r2SCAN meta-GGA predicts that P on N's site next to interstitial Ga in wurtzite GaN [P63mc] (charge +3, Cs symmetry, local vibrational mode: the highest of 3, mainly a stretch of Ga-P, in a phonon gap) has a fractional contribution of the defect's phosphorus atom to the kinetic energy of the mode of 0.73, a kinetic energy distribution (KED) fraction for one gallium atom 2.23 Å from the defect's phosphorus of 0.15, a kinetic energy distribution (KED) fraction for one gallium atom 2.25 Å from the defect's phosphorus of 0.02 and an angle of the mode eigenvector to the crystallographic c axis at the defect's phosphorus atom of 70 degrees.